Simulation summary

Formula, Space group, System, Theory, Remark, Surface energy [J/m²]
Zr3Te, "P4/mmm, No. 123", "(1 1 0)-oriented surface, 5.2 Å slab", SCAN+rVV10, doubtful: it includes the strain energy of another functional's geometry, 1.40
Ti2V2C3, "C2/m, No. 12", "(0 0 1)-oriented surface, 14.8 Å slab", r²SCAN, doubtful: it includes the strain energy of another functional's geometry, 2.43
Zr3NbN3, "Cmcm, No. 63", "(0 0 1)-oriented surface, 4.6 Å slab", r²SCAN+SOC, doubtful: it includes the strain energy of another functional's geometry, 1.68
MnNbO4, "I-4m2, No. 119", "(1 0 0)-oriented surface, 5.8 Å slab", GGA-PBEsol, -, 0.74
InGaAs2, Pmc21, "(010) surface, 7.2 Å film", HSE06, -, 0.51
ordered Ta0.5Nb1.5C, "Pmn2_1, No. 31", "(1 0 0)-oriented surface, 9.2 Å slab", r²SCAN+rVV10, -, 3.65
SrCuAsF, P4/nmm, "(101) surface, 11.0 Å film", PET-MAD-S 1.6 (machine-learned potential), -, 0.79
Li2PtAl, "F-43m, No. 216", "(1 1 0)-oriented surface, 12.7 Å slab", r²SCAN, -, 1.11
Pd2AuSi4, "R-3m, No. 166", "(11-20)-oriented surface, 9.7 Å slab", rev-vdW-DF2, doubtful: it includes the strain energy of another functional's geometry, 1.07
PtNi2, "Cmcm, No. 63", "(0 0 1)-oriented surface, 9.2 Å slab", r²SCAN, -, 2.34
Pt4Ag5, "I4/mmm, No. 139", "(1 1 0)-oriented surface, 12.0 Å slab", HSE06, doubtful: it includes the strain energy of another functional's geometry, 1.60
corundum-type Ti2O3, "R-3c, No. 167", "(11-20)-oriented surface, 10.1 Å slab", r²SCAN+D3(BJ), -, 1.76
Ag2PbBr4, "C2/m, No. 12", "(1 1 0)-oriented surface, 12.7 Å slab", HSE03, doubtful: it includes the strain energy of another functional's geometry, 0.12
Nb4W3Mo4, "C2/m, No. 12", "(1 1 0)-oriented surface, 4.4 Å slab", GGA-PBEsol, -, 3.10
ScZrSi, "P4/nmm, No. 129", "(1 0 0)-oriented surface, 4.0 Å slab", SOGGA, doubtful: it includes the strain energy of another functional's geometry, 1.67
Sc3Sb2S, "P-3m1, No. 164", "(11-20)-oriented surface, 7.8 Å slab", HSEsol+SOC, doubtful: it includes the strain energy of another functional's geometry, 1.08